r2SCAN meta-GGA predicts that an O atom (bonded to 3 Ga at 1.90 to 1.98 Å) in amorphous gallium zinc oxide with an atomic Ga:Zn ratio of 5:1 (pristine, quenched model 6) (remark: such values missed their lab check; a learned potential made the glass) has a quadrupole coupling C_Q of ¹⁷O of 3.37 MHz and a field-gradient asymmetry η of 0.55.

r2SCAN meta-GGA predicts that an O atom (bonded to 2 In, 1 Ga and 1 Zn; 2.73 Å from the defect) at interstitial H (charge +1; as a hydroxyl; nearest metals Ga at 2.4 Å, Zn at 2.5 Å, In at 2.6 Å, In at 2.8 Å and Zn at 3.4 Å) in amorphous mixed oxide of indium, gallium and zinc in the atomic proportions 1:4:1 (remark: such values missed their lab check; a learned potential made the glass) has a quadrupole coupling C_Q of ¹⁷O of 1.32 MHz and a field-gradient asymmetry η of 0.65.

r2SCAN meta-GGA gives an O atom (bonded to 1 In and 2 Ga; 3.29 Å from the defect) at an O vacancy (charge 0; the missing O was bonded to 3 Ga; nearest metals Ga at 1.5 Å, Ga at 1.6 Å, Ga at 2.1 Å, Ga at 3.3 Å and Ga at 3.4 Å) in amorphous indium gallium oxide with an atomic In:Ga ratio of 1:5 (remark: such values missed their lab check; a learned potential made the glass) a quadrupole coupling C_Q of ¹⁷O of 5.16 MHz and a field-gradient asymmetry η of 0.26.

r2SCAN meta-GGA predicts that an O atom (bonded to 4 In; 3.18 Å from the defect) at an O vacancy (charge +2; the missing O was bonded to 2 In and 1 Ga; nearest metals Ga at 2.0 Å, In at 2.5 Å, In at 3.0 Å, In at 3.2 Å and Ga at 3.4 Å) in amorphous In-Ga oxide (In:Ga = 3:1) (remark: such values missed their lab check; a learned potential made the glass; includes a lasting rearrangement of the glass) has a quadrupole coupling C_Q of ¹⁷O of -5.12 MHz and a field-gradient asymmetry η of 0.45.